Calculations on chalcopyrite AGSe with r²SCAN+rVV10 and r²SCAN yield a frequency of the most intense IR-active phonon of 242 cm-1, an integrated IR intensity (strongest peak) of 354 km/mol, a total infrared intensity of 657 km/mol and a max. polar LO freq. of 268 cm-1.
With r²SCAN with spin–orbit coupling, we obtain for electron transport in cubic Rb3ScCl6 [Fm-3m, #225] a Seebeck coefficient S at T = 900 K and doping concentration 1e+18 cm⁻³ of -812 uV/K, a Seebeck coefficient S at T = 900 K and doping concentration 1e+19 cm⁻³ of -614 uV/K, a Seebeck coefficient S at T = 900 K and doping concentration 1e+20 cm⁻³ of -415 uV/K and a Seebeck coefficient S at T = 900 K and doping concentration 1e+21 cm⁻³ of -214 uV/K.
With DFT-HSE06, we obtain for tetragonal MgZnTe2 [P-4m2, #115] an optical permittivity ε_opt of 6.07, a n of 2.46, a n_max − n_min of 0.024, a normal-incidence reflectance below the band gap of 0.179 and an electronic polarizability of 18.4 Å³ per formula unit.
Calculations on β-silver(I) iodide [P63mc, #186] with r²SCAN+rVV10 yield a calculated E_g (nonpolar reference) of 1.90 eV.
Calculations on electron transport in orthorhombic barium nitridoborate (Ba3B2N4) [P212121, #19] with HSE06 with spin–orbit coupling yield a maximum power factor per unit relaxation time (PF/τ) at 300 K of 6.9 ×10¹⁰ W/(m K² s), a maximum power factor per unit relaxation time (PF/τ) at 600 K of 14 ×10¹⁰ W/(m K² s) and a maximum power factor per unit relaxation time (PF/τ) at 900 K of 19 ×10¹⁰ W/(m K² s).
Calculations on CsBe2(BO3)F2 [R32] with DFT-r2SCAN (remark: signs depend on the cell's orientation) yield a r11^ion of -0.04 pm/V and a r41^ion of 0.06 pm/V.
Calculations on monoclinic ZnBeTe2 [Cm, #8] with r²SCAN+rVV10 and r²SCAN (remark: signs depend on the cell's orientation) yield a piezoelectric coefficient d11 of 1.0 pC/N, a piezoelectric coefficient d12 of -0.5 pC/N, a piezoelectric coefficient d13 of 0.2 pC/N, a piezoelectric coefficient d15 of 2.6 pC/N, a piezoelectric coefficient d24 of -0.1 pC/N and a piezoelectric coefficient d26 of -1.6 pC/N.
Calculations on monoclinic AgAsO2 [C2, #5] (at T = 300 K) with DFT-r2SCAN yield an intragranular κ_lat along the a axis (grain size 100 nm) of 0.90 W/m·K, a lattice thermal conductivity along the b axis within a single 100 nm grain of 1.1 W/m·K and a lattice thermal conductivity along the c axis within a single 100 nm grain of 1.1 W/m·K.
Calculations on monoclinic Sr2CaRhO6 [P21/c, #14] with DFT-r2SCAN yield a mean Sr on-site force constant of 94 N/m, a mean Ca on-site force constant of 169 N/m, a mean Rh on-site force constant of 603 N/m and a mean O on-site force constant of 165 N/m.
Calculations on p-type transport in rhombohedral NaCu3Te2 [R-3m, #166] with r²SCAN with spin–orbit coupling (remark: The undoped crystal's own electrons and holes change the coefficient by 10 μV/K or more up to 10¹⁸ per cm³ at 600 K and up to 10¹⁹ at 900 K, and the second set's often at heavier doping and lower temperature too. Those values, of which some even have their sign reversed, hang on the gap, and on giving electrons and holes the same relaxation time. r2SCAN usually makes a gap too narrow. HSE06 gives these bands a gap of 0.79 eV) yield a Seebeck coefficient S at T = 600 K and doping concentration 1e+18 cm⁻³ of 336 uV/K, a Seebeck coefficient S at T = 600 K and doping concentration 1e+19 cm⁻³ of 333 uV/K, a Seebeck coefficient S at T = 600 K and doping concentration 1e+20 cm⁻³ of 172 uV/K and a Seebeck coefficient S at T = 600 K and doping concentration 1e+21 cm⁻³ of 112 uV/K.
Calculations on orthorhombic BaSrMnS3 [Pnma, #62] with DFT-HSE06 yield an optical permittivity ε_opt of 4.82, a n of 2.20, a n_max − n_min of 0.006, a normal-incidence reflectance below the band gap of 0.140 and an electronic polarizability of 20.3 Å³ per formula unit.
With DFT-HSE06, we obtain for tetragonal bismuth oxide iodide an optical permittivity ε_opt of 6.72, a n of 2.59, a n_max − n_min of 0.416, a normal-incidence reflectance below the band gap of 0.196 and an electronic polarizability of 11.5 Å³ per formula unit.